Calculated properties

## rock salt gadolinium monoxide
r²SCAN results
crystallographic density D$_x$: 9.94 g/cm³
decomposition energy (negative if stable): 139 meV per atom
E$_{coh}$ per atom: 6.39 eV/atom
DOS at the Fermi level: 0.37 per eV per atom

## FeCoSi (P-3m1)
r²SCAN results
crystallographic density D$_x$: 7.42 g/cm³
decomposition energy (negative if stable): 38 meV per atom
E$_{coh}$ per atom: 5.03 eV/atom
DOS at the Fermi level: 0.21 per eV per atom

## digallium tritelluride (No. 167)
r2SCAN+rVV10 results
crystallographic density D$_x$: 6.31 g/cm³
decomposition energy (negative if stable): 217 meV per atom
E$_{coh}$ per atom: 2.88 eV/atom
DOS at the Fermi level: 0.08 per eV per atom
experimental value: Ga2Te3 (F-43m): cohesive energy = 3.04 eV per atom (heats of formation); Ga2Te3 (sphalerite, F-43m): density = 5.75 g/cm³

## Rh$_{14}$Sr$_5$B$_{10}$ (No. 69)
r²SCAN results
crystallographic density D$_x$: 8.27 g/cm³
decomposition energy (negative if stable): -4 meV per atom
E$_{coh}$ per atom: 5.70 eV/atom
DOS at the Fermi level: 0.18 per eV per atom

## Au$_3$Yb (No. 59)
PBEsol results
crystallographic density D$_x$: 16.81 g/cm³
decomposition energy (negative if stable): -15 meV per atom
DOS at the Fermi level: 0.86 per eV per atom

## Ta$_{16}$SnNi$_7$O$_{48}$ (No. 2)
r2SCAN+U results
crystallographic density D$_x$: 8.38 g/cm³
decomposition energy (negative if stable): 29 meV per atom

## InI (Cmcm)
optB86b-vdW results
crystallographic density D$_x$: 5.50 g/cm³
decomposition energy (negative if stable): -91 meV per atom
experimental value: density = 5.32 g/cm³ (orthorhombic, 298 K)

## Ca3(PO4)2 (R-3m)
r2SCAN+rVV10 results
crystallographic density D$_x$: 3.52 g/cm³
decomposition energy (negative if stable): -26 meV per atom
E$_{coh}$ per atom: 6.00 eV/atom
experimental value: density = 3.447 g/cm³ (γ (tuite), polycrystal, natural mineral, X-ray density for ideal composition, synchrotron X-ray diffraction); Ca3(PO4)2 (phase not stated): cohesive energy = 5.8024 eV per atom (298.15 K, enthalpy of atomisation at 298 K)

## Lu$_2$CaO$_4$ (No. 62)
r²SCAN results
crystallographic density D$_x$: 8.20 g/cm³
decomposition energy (negative if stable): 32 meV per atom
E$_{coh}$ per atom: 6.80 eV/atom
experimental value: density = 8.09 g/cm³ (CaFe2O4 type, single crystal, X-ray diffraction)

## PdCoV$_6$ (No. 123)
r²SCAN results
crystallographic density D$_x$: 7.43 g/cm³
decomposition energy (negative if stable): 113 meV per atom
E$_{coh}$ per atom: 4.66 eV/atom
DOS at the Fermi level: 0.95 per eV per atom

## MoCd$_7$Hg$_8$Te$_8$S$_8$ (No. 1)
r2SCAN+rVV10 results
crystallographic density D$_x$: 6.62 g/cm³
decomposition energy (negative if stable): 187 meV per atom
E$_{coh}$ per atom: 2.36 eV/atom
DOS at the Fermi level: 0.00 per eV per atom

## GaRh$_3$Sc$_2$ (No. 166)
r²SCAN results
crystallographic density D$_x$: 7.99 g/cm³
decomposition energy (negative if stable): 164 meV per atom
E$_{coh}$ per atom: 5.42 eV/atom
DOS at the Fermi level: 0.47 per eV per atom